First-principles data

Within DFT-r2SCAN, a neutral yttrium self-interstitial (Y_i) in TiYGe (space group #129) (24 atoms per supercell) is found to have a density of electronic states g(E) within roughly 0.4 eV on either side of the Fermi level of 0.812 states/eV per atom.

Within rVV10, MoTaS2Se2 (space group #187) (remark: doubtful) is found to have a density of electronic states g(E) within roughly 0.4 eV on either side of the Fermi level of 0.392 states/eV per atom.

Within DFT (LDA), niobium phosphide (space group #187) (with +1.5% equibiaxial strain applied parallel to (0001)) is found to have a density of electronic states g(E) within roughly 0.4 eV on either side of the Fermi level of 0.342 states/eV per atom.

Within DFT-r2SCAN, gold at the ruthenium position (AuRu) in IrRuSi4 (space group #123) (substituted fraction x = 1/4) is found to have a density of electronic states g(E) within roughly 0.4 eV on either side of the Fermi level of 0.399 states/eV per atom.

niobium disilicide (space group #153) was studied in DFT-r2SCAN, where its density of electronic states g(E) within roughly 0.4 eV on either side of the Fermi level equals 0.300 states/eV per atom.

A neutral iridium self-interstitial (Ir_i) in face-centered cubic iridium (27 atoms per supercell) was studied in DFT-r2SCAN, where its density of electronic states g(E) within roughly 0.4 eV on either side of the Fermi level equals 0.879 states/eV per atom.

Nickel at the iron position (NiFe) in Fe2TaSc (space group #225) (substituted fraction x = 1/16) was studied in DFT-PBE (remark: doubtful: the average over energy may be far from the value at the Fermi level itself, and can even change the other way), where its density of electronic states g(E) within roughly 0.4 eV on either side of the Fermi level equals 0.506 states/eV per atom.

NiPdCoSi6 (space group #156) was studied in DFT-PBEsol (remark: doubtful), where its density of electronic states g(E) within roughly 0.4 eV on either side of the Fermi level equals 0.213 states/eV per atom.

An isolated sheet of Hf2SSe2Te was studied in r2SCAN+rVV10, where its density of electronic states g(E) within roughly 0.4 eV on either side of the Fermi level equals 0.078 states/eV per atom.

Within DFT-PBE, Br substituting for I (3-fold site) in YPd3N2I2 (space group Cc) (1 in 8) is found to have a density of electronic states g(E) within roughly 0.4 eV on either side of the Fermi level of 0.395 states/eV per atom.

Within DFT-PBE, NiFe2C (space group #9) is found to have a density of electronic states g(E) within roughly 0.4 eV on either side of the Fermi level of 0.910 states/eV per atom, an electron spin polarization in an energy window around EF of -40.23 % and a largest atomic spin magnetic moment of 1.720 μ_B.

Within DFT-PBE, TiVGe2Si2 (space group F222) is found to have a density of electronic states g(E) within roughly 0.4 eV on either side of the Fermi level of 0.411 states/eV per atom.

Re4S5Se3 (space group #6) was studied in r2SCAN+rVV10, where its density of electronic states g(E) within roughly 0.4 eV on either side of the Fermi level equals 0.268 states/eV per atom.

A neutral gold monovacancy (VAu) in AuCoSi2 (space group #31) (32 atoms per supercell) was studied in DFT-PBEsol, where its density of electronic states g(E) within roughly 0.4 eV on either side of the Fermi level equals 0.369 states/eV per atom.

Within DFT-r2SCAN, AlCu2Ni (space group #216) is found to have a density of electronic states g(E) within roughly 0.4 eV on either side of the Fermi level of 0.391 states/eV per atom.

Chlorine at the phosphorus position (ClP) (site 3 of 3) in Cu6Sr2P5 (space group #69) (substituted fraction x = 1/10) was studied in DFT-PBE, where its density of electronic states g(E) within roughly 0.4 eV on either side of the Fermi level equals 0.297 states/eV per atom.